DFT results

monoclinic Mg₂NbN₃ in C2/c, monoclinic, Li_Mg, in the growth that favours it most / r2SCAN with HSE06 band edges / defect formation enthalpy with the Fermi energy at midgap 0.95 eV
diamond (carbon), (V_C + V_C) complex / HSE06 hybrid DFT / binding energy of the complex for (V_C–V_C)⁺² from V_C⁺¹ + V_C⁺¹ (positive means attraction) 3.55 eV / binding energy of the complex for (V_C–V_C)⁺¹ from V_C⁰ + V_C⁺¹ (positive means attraction) 4.00 eV / binding energy of the complex for (V_C–V_C)⁰ from V_C⁰ + V_C⁰ (positive means attraction) 3.75 eV / binding energy of the complex for (V_C–V_C)⁻¹ from V_C⁻¹ + V_C⁰ (positive means attraction) 3.67 eV / binding energy of the complex for (V_C–V_C)⁻² from V_C⁻¹ + V_C⁻¹ (positive means attraction) 2.84 eV
trirutile CrTa₂O₆ in P4₂/mnm, tetragonal, (001) surface, terminated by half a layer of CrO₂ over TaO₂, from the bulk band edges / r2SCAN meta-GGA / CBM depth below vacuum 4.2 eV
monoclinic CoAlSi in P2₁/m, monoclinic, (100) surface, terminated by Si over Al / r2SCAN meta-GGA / mean of the two principal surface stresses (tension positive) 1.1 N/m
cubic Li₂MgSi in P-43m, cubic, Cu_Mg, site 3c at 0 0.5 0.5, in the growth that favours it most / r2SCAN with HSE06 band edges / defect formation enthalpy with the Fermi energy at midgap 0.50 eV
Co3InSnS2 in R-3m, self-trapped hole / r2SCAN meta-GGA (remark: no self-trapped carrier was found) / polaron stabilization energy 0.00 eV
orthorhombic BaPb in Cmcm, orthorhombic, (110) surface, terminated by Ba over Pb / r2SCAN meta-GGA / surface formation energy 0.6 J m⁻²
silicon dioxide, diffusion of O-site F via O vacancies, α-quartz, 1+ charge state / RPA+ on r2SCAN's orbitals (remark: r2SCAN's barrier changed by +0.31 eV from the smaller supercell to the larger, so it may not be converged in the cell's size; The r2SCAN search in 72 sites also met a path whose top is at only about 4.1 eV; At the highest saddle the closed shell isn't the lowest electronic state; this method missed its lab check) / ΔEm for three-dimensional migration 4.80 eV